DFT results

cubic Sc₂O₃ (Ia-3), Auᵢ, with the pure elements as reservoirs by DFT-HSE06 (remark: a lower state may be missing; not checked against measurements) -> formation energy ΔEf with the Fermi level at the center of the bandgap 5.83 eV, favoured charge state with the Fermi energy at the middle of the band gap 1 e, defect formation energy of the +4 charge state for EF at the valence band edge -0.20 eV, defect formation energy of the +3 charge state for EF at the valence band edge 0.32 eV, defect formation energy of the +2 charge state for EF at the valence band edge 1.45 eV, defect formation energy of the +1 charge state for EF at the valence band edge 2.97 eV